{"formula": "Mo2C", "sg": "Pbcn", "case": "ζ-Fe2N-type structure, axes a < c < b, in tension along [001], other stresses relaxed", "xc": "RPBE", "remark": "not checked against measurements; in r2SCAN an instability sets in before the peak", "engineering strain corresponding to the ideal tensile strength [%]": 22.5}
{"formula": "NbSi2", "sg": "#180", "case": "C40-type, [0001] tensile loading, transverse and shear stresses relaxed", "xc": "RPBE", "remark": "not checked against measurements; in r2SCAN an instability sets in before the peak", "engineering strain corresponding to the ideal tensile strength [%]": 20}
{"formula": "SiO2", "sg": "#136", "case": "rutile-type, tension parallel to [001] (other stress components fully relaxed)", "xc": "RPBE", "remark": "not checked against measurements; in r2SCAN an instability sets in before the peak", "engineering strain corresponding to the ideal tensile strength [%]": 25}
{"formula": "SiC", "sg": "#186", "case": "6H, uniaxial tensile stress along [10-10]", "xc": "GGA-PBEsol", "remark": "not checked against measurements", "engineering strain corresponding to the ideal tensile strength [%]": 17.5}
{"formula": "CaO", "sg": "#225", "case": "tensile loading in the [111] direction, uniaxial stress state", "xc": "r²SCAN", "remark": "not checked against measurements; in r2SCAN an instability sets in before the peak", "engineering strain corresponding to the ideal tensile strength [%]": 42.5}
{"formula": "BeTe", "sg": "#216", "case": "tensile loading in the [110] direction, uniaxial stress state", "xc": "r²SCAN", "remark": "not checked against measurements", "engineering strain corresponding to the ideal tensile strength [%]": 25}
{"formula": "CuBe", "sg": "Pm-3m", "case": "in tension along [110], other stresses relaxed", "xc": "RPBE", "remark": "not checked against measurements; in r2SCAN an instability sets in before the peak", "engineering strain corresponding to the ideal tensile strength [%]": 20}